Calculated properties

With PBE0@PBE, we obtain for Cd2SnMgSe4 (Pmm2) a computed smallest direct gap of 2.728 eV.
Calculations on InGaPAs (I212121) (-1% uniaxial strain along [010]) with HSE06@PBE yield a computed smallest direct gap of 1.106 eV.
With r2SCAN+rVV10, we obtain for PbSi4Ge5 (I-4m2) (remark: doubtful: the gap is so narrow that the bands may be crossed or inverted) a computed smallest direct gap of 0.141 eV.
Calculations on Si3Sn (P-4m2) (-0.8% (001) biaxial strain) with DFT-PBE yield a computed smallest direct gap of 0.528 eV.
Calculations on BeZn3Te4 (Cm) (uniaxial [001] strain of +2%) with PBE0@PBE yield a computed smallest direct gap of 3.038 eV.
With DFT-r2SCAN, we obtain for cubic double perovskite Cs2NaBiI6 (-0.75% (111) biaxial strain) a computed smallest direct gap of 2.820 eV.
With GW (G0W0@LDA), we obtain for NaCl-type copper(I) chloride a computed smallest direct gap of 3.162 eV. Measurements on CuCl (F-43m) find a band gap of 3.31 eV.
With HSE06@PBE, we obtain for 10H-silicon carbide (P3m1) (uniaxial [0001] strain of +2%) a computed smallest direct gap of 4.149 eV. In experiments on unstrained SiC (3C, F-43m), the smallest direct gap is 6.0 eV (298 K).
With GW (G0W0@PBE), we obtain for BAlN2 (P3m1) a computed smallest direct gap of 6.332 eV.
Calculations on SnSi5Ge6 (Pmm2) (uniaxial [010] strain of +0.75%) with PBE0@PBE (remark: doubtful: the step to a band edge, which was taken from another method's bands, may not hold here) yield a computed smallest direct gap of 1.396 eV.
Calculations on SnC (P63mc) (+3% uniaxial strain along [1-100]) with DFT-PBE yield a computed smallest direct gap of 0.506 eV.
Calculations on CdZn3Se2Te2 (Pm) with HSE06@PBE yield a computed smallest direct gap of 1.415 eV.
Calculations on Ca2HfZrO6 (P4/mmm) with PW91 yield a computed smallest direct gap of 3.751 eV.
Calculations on LuYO3 (P3m1) (uniaxial [11-20] strain of +1%) with DFT-PBE yield a computed smallest direct gap of 4.350 eV.
With HSE06@PBE, we obtain for SrZnSi2O6 (C2/c) a computed smallest direct gap of 6.248 eV.
Calculations on Sc2F3Cl3 (P-6m2) (same cell size and shape as Lu2F3Cl3) with DFT-HSE06 yield a computed smallest direct gap of 3.586 eV.